Formula	System	Functional	Remark	Result
As_Al near the interface of Al₂O₃-capped, cation-terminated In₀.₅Ga₀.₅As(001)	1.5 Å into the amorphous Al2O3 from interface 1, the upper cation-terminated (001) face of In0.5Ga0.5As against Al2O3, at a site bonded to 4 O	HISS	one site in one model; one charge is only metastable; includes a wider rearrangement of the stack; not converged with the cell's size; the same calculation in HSE06 missed its lab check	trap energy ET − EV for the 0/-2 transition, with respect to the In₀.₅Ga₀.₅As valence band 1.79 eV; trap energy ET − EV for the -1/-2 transition, with respect to the In₀.₅Ga₀.₅As valence band 1.78 eV
As vacancy near the pseudomorphic In₀.₅Ga₀.₅As/InP(001) interface	3.7 Å into In₀.₅Ga₀.₅As from interface no. 1, site having 2 Ga and 2 In atoms as bonding partners	HISS	one site in one model; one charge is only metastable; the defect moves or rebonds away from this site; not converged with the cell's size; the same calculation in HSE06 missed its lab check	trap energy ET − EV for the -1/-3 transition, with respect to the In₀.₅Ga₀.₅As valence band 1.27 eV; trap energy ET − EV for the -2/-3 transition, with respect to the In₀.₅Ga₀.₅As valence band 1.10 eV